DFT results

With BEEF-vdW, we obtain for CdZn3SeTe3 in R3m a direction-averaged hole mass mh (harmonic mean) of 0.170 m₀.